DFT results

* (110)-oriented cubic Laves phase LaAl2 surface (Fd-3m): r²SCAN surface energy 1.16 J/m2
* LaNdO3 (P3m1): HSE (remark: 4f moments left out) net moment 0.00 μB/atom
* NaReO3 (P2_1/m): r²SCAN volume 11.0 Å³/atom
* GeSi6C7 (P6_3): the study of doping limits (r2SCAN, against HSE06's band edges) p-type doping limit above the valence-band top -0.64 eV, n-type doping limit below the conduction-band bottom -0.61 eV, higher doping limit -0.61 eV
* (111)-oriented Fe3Pd5 surface (Cmmm): r²SCAN work function 4.44 eV
* GaSb3S6 (P21/m): r2SCAN+rVV10 net moment 0.00 μB/atom
* K4Mg2SiAs4 (I-42m): DD-r2SCANH with spin-orbit coupling excess of the least direct gap over the band gap by DD-r2SCANH 0.36 eV
* Hf3Ge (I-4): GGA-PBEsol shear modulus 66 GPa, Young's modulus 169 GPa
* CsZn4Ga5Te3Se9 (P1): r2SCAN+rVV10 energy of formation -0.78 eV/atom
* Ta2Nb4SbS7 (Pm): r²SCAN bulk modulus 79 GPa
* GaTi4N3 (P63/mmc): r²SCAN energy of formation -1.65 eV/atom
* Ca13Pb2Ti15Tc2O48 (P1): r²SCAN volume 11.3 Å³/atom
* (11-21)-oriented ScCuGe surface (P-62m): r²SCAN (remark: on the CuGe side of (11−21), nearest to Ge and Sc) energy of NH3's fragments side by side in r2SCAN -1.79 eV
* AuO2 (Pnma): r2SCAN+rVV10 net moment 0.00 μB/atom
* KNaBaCu4O8 (Pmmn): r2SCAN+U shear modulus 22 GPa, Young's modulus 59 GPa
* ZnSiSe2 (Pnma): r2SCAN+rVV10 energy of formation -0.49 eV/atom
* Cu2Ga2TeS3 (C2): r²SCAN volume 20.6 Å³/atom
* NaSc(CO3)2 (R-3): HSE calculated least direct gap 6.27 eV
* Rb6Fe6SnSi17O48 (P1): r2SCAN+U shear modulus 21 GPa, Young's modulus 54 GPa
* (210)-oriented Ti5Si4 surface (P4_12_12): r²SCAN surface energy 2.13 J/m2
* Sr15Ti16N32 (P4mm), H in an interstitial position: GGA-PBEsol binding energy of one added H atom 1.93 eV, volume that one added H atom takes up -2.9 Å³, change of the cell's net moment with one H atom added 0.00 μB
* ordered Hf0.25Zr0.75C (Cmmm): r²SCAN elongation of the equilibrium shape 1, flatness of the equilibrium shape 1, mean surface energy of the equilibrium shape 1.76 J/m², formation energy of a 5 nm particle -0.810 eV per atom, sphericity of the equilibrium shape 0.81
* ZrTa3C3As2 (P2/m): r²SCAN volume 15.2 Å³/atom
* Zr4Ni3Ge (Pmm2): GGA-PBEsol net moment 0.00 μB/atom